{"formula": "GaTi₂Si₃", "sg": "C2", "xc": "DFT (r2SCAN)", "incompressibility [GPa]": 138}
{"formula": "Cd₂HgTe₃", "sg": "Cc", "xc": "AMSET without the carriers' screening of phonons (r²SCAN's bands fitted to HSE06's, with spin-orbit coupling)", "AMSET electron drift mobility at T = 600 K [cm2/V·s]": 363, "AMSET power factor at 600 K and optimal electron doping [μW/(cm K²)]": 3.9, "AMSET thermopower at n = 10¹⁹ cm⁻³ and T = 600 K [μV/K]": -98, "peak n-type ZT at 600 K with an assumed lattice thermal conductivity": 0.20, "AMSET-calculated n-type mobility at 600 K along the axis with the second-highest mobility [cm2/V·s]": 359, "polar optical phonon scattering rate of electrons in the pure crystal at 600 K [per ps]": 56.3}
{"formula": "GaGeSbO₆", "sg": "P4₂nm", "xc": "r²SCAN+U", "net spin moment [Bohr magnetons per atom]": 0.00}
{"formula": "ordered ZnGeAs₀.₅P₁.₅", "sg": "C2", "xc": "DFT (r2SCAN)", "lattice contribution to the thermal conductivity at 300 K, maximized over direction (Boltzmann equation, r2SCAN functional) [W/(m K)]": 30.83}
{"formula": "Ag3ZnIn", "sg": "P213", "case": "wavelength: 633, thickness: 10", "xc": "DFT-PBEsol", "average C_abs/V of a small sphere in water (λ = 400–700 nm) [μm² per μm³]": 10.6, "average C_abs/V of a small sphere in water (λ = 700–1350 nm) [μm² per μm³]": 2.8, "mean imaginary relative permittivity ε″ due to interband transitions in the 800–2500 nm range": 73.6}
{"formula": "NbBa₂O₄", "sg": "I4/mmm", "xc": "DFT (r2SCAN)", "transport spin polarisation P_t (negative for minority spin) [%]": 0.00, "minimum plasma frequency over all directions [eV]": 0.49, "maximum plasma frequency over all directions [eV]": 3.35, "resistivity scaling figure of merit ρ_0 × λ [10⁻¹⁶ Ω m²]": 29.7, "ρ × λ (best axis) [10⁻¹⁶ Ω m²]": 20.1, "ρλ along the worst axis [10⁻¹⁶ Ω m²]": 640.3}
{"formula": "ZnMg₂Te₃ (010) surface", "sg": "Cc", "xc": "DFT (r2SCAN)", "ionization energy [eV]": 5.95}
{"formula": "Ir₂Ba₃O₉", "sg": "R-3c", "xc": "Boltzmann equation in r²SCAN", "Wigner coherence term as a fraction of the total lattice thermal conductivity at 300 K (r2SCAN, Boltzmann transport) [%]": 11.16, "r2SCAN BTE mode-averaged phonon linewidth normalized by frequency at 300 K [%]": 1.89}
{"formula": "Sn₂CuNiLa", "sg": "P4/nmm", "xc": "DFT (r2SCAN)", "width of the photon-energy range with indefinite permittivity [eV]": 0.00, "chroma": 3, "L*": 72, "redness (a*)": 0.00, "b* value": 3, "plasma energy (minimum over polarisation directions) [eV]": 3.96}
{"formula": "CuPt-ordered GaAs₀.₅P₀.₅", "sg": "R3m", "xc": "DFT (r2SCAN)", "ΔH_f [eV atom⁻¹]": -0.47}
{"formula": "Be₂C", "sg": "Fm-3m", "xc": "r²SCAN's bands fitted to HSE06's (with spin-orbit coupling)", "SOC-included HSE06 gap of the input bands [eV]": 1.91}
{"formula": "CrGdO₃", "sg": "Pnma", "xc": "Meep, on r²SCAN with the gap of HSE06", "wire grid polarizer contrast ratio at 193 nm [dB]": 13.9, "wire grid polarizer transmission (193 nm) [%]": 35}
{"formula": "X2 phase Y₂SiO₅", "xc": "hybrid DFT (HSE06)", "net spin moment [Bohr magnetons per atom]": 0.00}
{"formula": "Cr3Si-type AlMo₃ (210) surface", "xc": "DFT (r2SCAN)", "work function Φ [eV]": 4.41}
{"formula": "Ag₂CaS₂", "sg": "P-3m1", "xc": "r²SCAN+rVV10", "cell volume per atom [Å3/atom]": 20.4}
{"formula": "Al₆Ga₂Co", "sg": "P-1", "xc": "DFT (r2SCAN)", "ρ [g/cm³]": 4.12, "energy relative to the most stable decomposition products [meV per atom]": 117, "cohesion energy [eV atom⁻¹]": 3.61, "DOS at the Fermi level [per eV per atom]": 0.33}